{"compound": "TaHCp2 adsorbed on N-terminated ε-TaN(10-11)", "method": "rev-vdW-DF2", "remark": "a pose with a barely broken bond is lower; some starts fell apart, so it may be short-lived", "shortest Ta-N distance (adsorbate Ta, surface N) [angstrom]": 2.08, "shortest Ta(adsorbate)–Ta(surface) bond length [angstrom]": 2.85, "shortest C-Ta distance (adsorbate C, surface Ta) [angstrom]": 2.35, "shortest H-Ta distance (adsorbate H, surface Ta) [angstrom]": 2.00, "largest Ta-C bond length inside the adsorbate [angstrom]": 2.48, "maximum C-C bond length within the adsorbate [angstrom]": 1.55}